Simulation summary

Crystal; Space group; System; Method; Remark; VBM depth below vacuum [eV]; experiment
α-magnesium hydride(100) surface; P42/mnm, No. 136; 20.1 Å thin film; PBE+D4; -; 6.26; -
gallium(III) arsenide; -; (10-10) surface slab, approx. thickness 10 Å, N instead of the outermost As; LDA; -; 4.99; -
trigonal ordered Ga0.75Al0.25N(11-20) surface; P3m1, No. 156; 8.0 Å thin film; PBEsol; -; 5.71; -
monoclinic ordered CdS0.5Se0.25Te0.25(010) surface; Cm, No. 8; 4.3 Å thin film; HSE06@PBE; -; 6.46; -
Sc4SeS5; -; neutral S vacancy (site 1 of 5) in a sheet, 30-atom cell; optB88-vdW; doubtful; 5.48; -
tetragonal NbNO(110) surface; I41md, No. 109; 8.4 Å thin film; PBEsol; -; 6.33; -
trigonal zirconium molybdate; P-3m1, No. 164; nanosheet, 1L; HSE06@PBE; -; 9.99; -
monoclinic AlBN2(010) surface; Cm, No. 8; 5.3 Å thin film; PBE; -; 4.99; -
cubic aluminum antimonide(110) surface; F-43m, No. 216; 10.9 Å thin film; HSE06; -; 5.28; ionisation energy = 5.15 eV (single crystal, (110) face, photoelectric threshold)
BiSbTe3; -; Bi_Sb[0] defect in a sheet, 20-atom supercell; PBE+D3(BJ); -; 5.22; -
PbSeO3; P21/m; (001) surface, 6.4 Å film; HSE06@PBE; -; 6.96; -
trigonal ordered Cd0.5Hg0.5BeS2(11-20) surface; P3m1, No. 156; 3.7 Å thin film; PBE0@PBE; -; 7.11; -
trigonal GaAl2P2As(11-20) surface; P3m1, No. 156; 5.9 Å thin film; SCAN; -; 5.71; -
trigonal ordered Cd0.5Hg0.5S0.75Se0.25(11-20) surface; P3m1, No. 156; 6.4 Å thin film; PBEsol; -; 5.95; -
delafossite copper indium oxide(11-20) surface; -; 10.1 Å thin film; HSE06; -; 5.45; -
orthorhombic hafnium germanate(100) surface; Cmmm, No. 65; 13.1 Å thin film; PBE; -; 7.84; -
α-gallium(III) oxide(0001) surface; R-3c, No. 167; 4.5 Å thin film; r2SCAN; -; 6.31; -
trigonal AlGaNAs(11-20) surface; P3m1, No. 156; 3.6 Å thin film; PBEsol; -; 5.52; -
KO4Cl; -; (001) surface slab, approx. thickness 7 Å, S instead of the outermost O; RPBE; -; 6.00; -
1T-SnSSe; -; nanosheet, 3 ML; r2SCAN+rVV10; doubtful; 6.71; -
rhombohedral WSSe; R3m, No. 160; nanosheet, 1L; r2SCAN; doubtful; 5.98; -
rock-salt CaSe; Fm-3m; (110) surface, 12.5 Å film; PBEsol; -; 4.41; -
monoclinic ordered PbSe0.6Te0.4(100) surface; C2/m, No. 12; 12.9 Å thin film; PW91; -; 4.73; -
tungsten diselenide; -; Se_W[0] defect in a sheet, 36-atom supercell; HSE03; -; 4.98; -